Calculated properties

formula; symmetry; theory; result
AlBC; P-6m2; r2SCAN; "closest B–C contact distance 1.58 Å; closest Al–C contact distance 2.20 Å"
Pb2MgWO6; Pnma; r2SCAN; "closest W–O contact distance 1.81 Å; closest Mg–O contact distance 2.07 Å; closest Pb–O contact distance 2.41 Å"
CsI4LiSr; #11; r2SCAN+rVV10; "closest Li–I contact distance 2.66 Å; closest Sr–I contact distance 3.25 Å; closest Cs–I contact distance 3.67 Å"
BiPt2Sc2; #127; r2SCAN; "closest Sc–Pt contact distance 2.80 Å; closest Pt–Bi contact distance 3.04 Å"
CuMnPd2; #123; r2SCAN; "closest Mn–Pd contact distance 2.66 Å; closest Pd–Cu contact distance 2.66 Å"
AgGa2O6V; #15; r2SCAN; "closest V–O contact distance 1.69 Å; closest Ga–O contact distance 1.85 Å; closest Ag–O contact distance 2.30 Å"
InMgS4V; #74; r2SCAN; "closest Mg–S contact distance 2.43 Å; closest V–S contact distance 2.48 Å; closest In–S contact distance 2.58 Å"
GaMg3Pd; #6; r2SCAN; "closest Mg–Ga contact distance 2.69 Å; closest Mg–Pd contact distance 2.69 Å; closest Pd–Ga contact distance 2.69 Å"